interstitial O at the coincidence interface of Al-terminated θ-CuAl2(001) with Ti(0001), lowest-energy interstitial configuration, solute areal density 1/(1.08 nm²), 3-to-15 surface-cell match at 15° rotation, Ti strained 0.1% and -3.6% to fit by r2SCAN meta-GGA (remark: not checked against measurements; an idealized interface, with no sites tried inside the Ti; the partner has distorted; the host has moments that may be an artifact; the interface was relaxed in a higher electronic state) => interstitial segregation energy with respect to bulk CuAl2 (negative if segregation is exothermic) -1.25 eV
interstitial B at the (211) twin boundary in θ-CuAl2, energetically preferred interstitial position, 0.74 nm² of boundary area per solute atom by r2SCAN meta-GGA (remark: not checked against measurements) => interstitial segregation energy with respect to bulk CuAl2 (negative if segregation is exothermic) -0.62 eV
interstitial O at the coincidence interface of Al-terminated θ-CuAl2(001) with two sheets of graphene, solute coverage of one atom per 1.08 nm², surface unit cells matched 3:20, relative rotation 15°, 3.5% and -0.4% strain on graphene by RPBE+D4 (remark: not checked against measurements; an idealized interface, with no sites tried inside the graphene) => segregation energy at the most stable site, relative to an interstitial site in bulk CuAl2 (negative = favourable) -0.64 eV
interstitial H at the coincidence interface of Al-terminated θ-CuAl2(001) with O-terminated α-quartz SiO2(0001), 1 solute per 1.08 nm², 3:5 surface unit cell match, twist angle 15°, SiO2 strain 3.5% and -0.4% by RPBE (remark: not checked against measurements; an idealized interface, with no sites tried inside the SiO2; the partner has distorted) => segregation energy at the most stable site, relative to an interstitial site in bulk CuAl2 (negative = favourable) -0.62 eV